Relaxed structures from a DFT study of these cases:
- bulk wurtzite Ga0.67Sc0.33N; ordered alloy with zigzag chains of the rarer cation, stress-free
- bulk CsCl-type CoAl; stress-free
- a shorted capacitor of wurtzite Ga0.67Sc0.33N (0001) between CoAl(110) electrodes; 8 cation planes thick, ordered alloy with zigzag chains of the rarer cation, CsCl-type CoAl strained to fit the film, abrupt single-domain model

They can include metastable forms, forms that only their symmetry keeps from distorting, and reference structures, such as a clean host or a free molecule. Many lattices were held, and may come from another functional. Learned potentials proposed many of the starting structures, and made any amorphous part.

A periodic stack of film and electrode (40 Al, 40 Co, 48 Ga, 72 N and 24 Sc atoms), relaxed in r2SCAN+rVV10 with its third lattice vector free:
224
Lattice="5.7246 0 0 -2.8623 14.8743 0 -0.298 0.6046 31.286" pbc="T T T"
Ga 0.025 3.24 0.084
Ga 2.883 11.631 0.087
N 2.939 1.706 1.92
N 0.096 6.751 1.913
N 2.958 8.122 1.914
N 0.075 13.163 1.926
N 0.096 3.202 1.999
N 2.772 4.935 2.006
N -0.092 9.936 2.006
N 2.955 11.668 2.002
N -2.874 14.871 2.044
Sc -0.904 4.98 2.489
Sc 1.956 9.891 2.49
Ga 4.799 1.655 2.585
Ga 1.939 3.262 2.595
Ga 1.926 6.617 2.573
Ga -0.937 8.257 2.573
Ga -0.926 11.606 2.599
Ga 1.934 13.215 2.589
Sc -0.882 14.873 2.657
N 4.714 1.738 4.529
N 1.867 3.192 4.533
N 1.855 6.703 4.515
N -1.008 8.163 4.515
N -0.996 11.67 4.536
N 1.852 13.127 4.532
N -0.854 4.955 4.611
N 2.007 9.908 4.612
N -0.861 14.869 4.742
Sc 2.832 4.956 5.128
Sc -0.03 9.908 5.133
Ga 2.893 1.693 5.217
Ga 0.02 3.275 5.166
Ga 0.017 6.636 5.164
Ga 2.881 8.23 5.169
Ga 2.881 11.588 5.167
Ga 0.031 13.171 5.218
Sc 2.81 14.87 5.186
N 2.954 1.754 7.148
N 0.087 3.197 7.113
N 0.083 6.697 7.109
N 2.945 8.155 7.114
N 2.949 11.652 7.117
N 0.091 13.097 7.148
N 2.796 4.95 7.233
N -0.065 9.899 7.238
N 2.786 14.863 7.279
Sc -0.888 4.949 7.732
Sc 1.974 9.902 7.741
Sc -0.881 14.863 7.728
Ga 4.787 1.684 7.796
Ga 1.917 3.274 7.783
Ga 1.919 6.63 7.768
Ga -0.943 8.216 7.772
Ga -0.943 11.575 7.785
Ga 1.924 13.166 7.795
N 4.719 1.748 9.732
N 1.852 3.202 9.723
N 1.851 6.696 9.711
N -1.009 8.154 9.715
N -1.009 11.648 9.726
N 1.855 13.108 9.731
N -0.859 4.95 9.835
N 1.999 9.903 9.849
N -0.852 14.862 9.834
Sc 2.827 4.95 10.343
Sc -2.895 14.865 10.331
Ga 2.879 1.676 10.371
Ga 0.017 3.27 10.381
Ga 0.017 6.631 10.373
Ga 2.879 8.214 10.368
Sc -0.041 9.901 10.354
Ga 2.879 11.589 10.377
Ga 0.017 13.178 10.376
N 2.944 1.74 12.309
N 0.082 3.206 12.316
N 0.085 6.7 12.313
N 2.949 8.145 12.303
N 2.945 11.664 12.31
N 0.081 13.114 12.315
N -2.93 14.868 12.446
N 2.797 4.949 12.455
N -0.068 9.906 12.475
Sc 1.995 9.904 12.918
Sc -0.885 14.866 12.94
Ga 4.778 1.687 12.964
Ga 1.917 3.256 12.969
Sc -0.883 4.953 12.951
Ga 1.918 6.64 12.977
Ga -0.953 8.207 12.975
Ga -0.955 11.606 12.974
Ga 1.916 13.176 12.971
N 4.702 1.77 14.898
N 1.84 3.178 14.902
N 1.842 6.721 14.913
N -1.036 8.143 14.912
N -1.038 11.678 14.91
N 1.84 13.101 14.907
N 2.031 9.908 15.016
N -0.858 4.967 15.062
N -0.86 14.859 15.05
Sc -0.038 9.912 15.412
Sc 2.797 4.943 15.491
Sc -2.928 14.879 15.483
Ga 2.88 1.677 15.574
Ga 0.017 3.269 15.577
Ga 0.021 6.66 15.579
Ga 2.866 8.224 15.603
Ga 2.862 11.595 15.598
Ga 0.017 13.168 15.566
N 2.948 1.705 17.511
N 0.085 3.248 17.513
N 0.089 6.754 17.522
N -0.088 9.919 17.485
N 0.088 13.08 17.507
N 2.773 4.902 17.563
N 2.913 8.15 17.564
N 2.91 11.676 17.559
N -2.953 14.927 17.555
Sc -0.928 5.001 18.037
Sc -0.929 14.827 18.03
Ga -0.949 8.297 18.141
Ga -0.951 11.545 18.13
Sc 1.9 9.913 18.18
Ga 4.787 1.735 18.254
Ga 1.924 3.216 18.254
Ga 1.925 6.551 18.304
Ga 1.921 13.279 18.293
Al 0.407 0.614 20.599
Al 3.268 4.324 20.61
Al 0.483 8.038 20.639
Al 3.284 8.04 20.584
Co -0.972 9.901 20.596
Al 0.483 11.769 20.627
Al 3.282 11.768 20.571
Al 3.355 0.616 20.652
Co 1.877 2.451 20.662
Co 4.742 2.49 20.661
Al 0.496 4.325 20.663
Co -0.983 6.157 20.724
Co 1.881 6.199 20.738
Co 1.878 13.614 20.724
Co -0.983 13.651 20.706
Co 1.884 9.903 20.787
Al 0.456 2.467 22.641
Al 3.316 2.471 22.639
Co 1.883 0.614 22.701
Co 4.751 0.605 22.705
Co 1.891 4.332 22.725
Co 4.748 4.322 22.707
Al 0.456 6.191 22.682
Al 3.321 6.191 22.676
Co -0.974 8.049 22.698
Co 1.894 8.051 22.747
Al 0.443 9.904 22.674
Al 3.337 9.904 22.66
Co -0.977 11.76 22.687
Co 1.891 11.76 22.724
Al -2.404 13.62 22.655
Al 0.45 13.619 22.665
Al 0.457 0.608 24.676
Al 3.309 0.608 24.666
Co 1.886 2.47 24.702
Co 4.748 2.463 24.681
Al 0.453 4.325 24.685
Al 3.325 4.324 24.691
Co -0.968 6.183 24.704
Co 1.893 6.183 24.724
Al 0.463 8.045 24.711
Al 3.328 8.048 24.711
Co -0.969 9.906 24.711
Co 1.895 9.909 24.71
Al -2.405 11.762 24.682
Al 0.46 11.763 24.688
Co -0.978 13.62 24.703
Co 1.885 13.625 24.692
Co 4.724 0.607 26.644
Co 1.888 0.606 26.7
Al 0.438 2.475 26.702
Al 3.317 2.457 26.712
Co -0.966 4.313 26.687
Co 1.881 4.324 26.699
Al 0.456 6.19 26.744
Al 3.333 6.193 26.724
Co -0.958 8.018 26.718
Co 1.903 8.07 26.721
Al 0.471 9.897 26.724
Al 3.32 9.899 26.744
Co -0.982 11.765 26.698
Co 1.896 11.775 26.689
Al -2.425 13.613 26.707
Al 0.454 13.63 26.715
Al 0.418 0.608 28.53
Al 3.298 4.297 28.621
Al 0.434 11.794 28.621
Al 3.296 0.607 28.738
Co 1.906 6.221 28.656
Co -0.955 9.867 28.655
Co 1.828 2.435 28.759
Co 4.711 2.44 28.752
Al 0.551 4.323 28.782
Co -0.979 6.064 28.777
Al 3.411 8.035 28.783
Al 0.548 8.055 28.783
Co 1.88 10.027 28.781
Al -2.31 11.764 28.785
Co -1.035 13.657 28.765
Co 1.849 13.651 28.754
N 1.88 0.601 30.306
N 1.548 3.69 30.485
N 1.498 7.342 30.469
N -1.365 8.741 30.47
N -1.316 12.392 30.49
N 4.48 2.335 30.724
N 1.615 13.745 30.726
N -1.124 5.529 30.849
N 1.737 10.551 30.853
Sc 2.513 5.558 31.119
Sc -0.351 10.525 31.119
Sc -0.206 0.602 31.174
Ga 2.651 2.27 31.267
Ga -0.317 7.222 31.273
Ga 2.546 8.86 31.276
Ga -0.211 13.81 31.275
